Calculated properties

Scandium on the niobium site in TaNb2C2 (tantalum niobium carbide) (space group R-3m, #166) (substitution level 1/14) was studied in r2SCAN, where its substitution energy E_sub equals -0.31 eV.